Calculated properties

Ga2TeSe (P-3m1) (P-3m1 order with 10% unlike pairs) was studied in PBE+D3(BJ), where its total energy minus that of the P-6m2 configuration in which 30% of pairs are unlike equals -0.139 meV atom⁻¹.

Within rev-vdW-DF2, NbSTe (P-3m1) (P3m1 order with 25% unlike pairs) (remark: doubtful: it includes the strain energy of another functional's geometry) is found to have a total energy minus that of the P-6m2 configuration in which 30% of pairs are unlike of -35.91 meV atom⁻¹.

Within PET-OMat-S (machine-learned potential), VSeTe (P-3m1) (ordered P-3m1 structure with 10% unlike-atom pairs) (remark: doubtful: it includes the strain energy of another functional's geometry) is found to have a total energy minus that of the P-6m2 configuration in which 30% of pairs are unlike of -18.63 meV atom⁻¹.

ScTaSbP (P-6m2) (P-6m2 order with 35% unlike pairs) was studied in RPBE (remark: doubtful: it includes the strain energy of another functional's geometry), where its total energy minus that of the P-6m2 configuration in which 30% of pairs are unlike equals -16.13 meV atom⁻¹.